## elementary step CFO* + * → CF* + O* on Mo(110)
harmonic transition-state theory on RPBE//rev-vdW-DF2 results
decadic logarithm of the forward rate coefficient in s⁻¹ at 200 °C: 9.4
decadic logarithm of the forward rate coefficient in s⁻¹ at 300 °C: 10.0
decadic logarithm of the forward rate coefficient in s⁻¹ at 400 °C: 10.4
log10 of the backward rate constant in site⁻¹ s⁻¹ at 300 °C and unit coverages: -3.7

## reaction Ru(Cp)* → Ru(cyclo[CCHCHCHCH])* + H* on Ru(10-11)
harmonic transition-state theory on rev-vdW-DF2 results
remark: this method missed its lab check on barriers
decadic logarithm of the forward rate coefficient in s⁻¹ at 200 °C: 4.1
decadic logarithm of the forward rate coefficient in s⁻¹ at 300 °C: 5.6
decadic logarithm of the forward rate coefficient in s⁻¹ at 400 °C: 6.6
log10 of the backward rate constant in site⁻¹ s⁻¹ at 300 °C and unit coverages: 3.7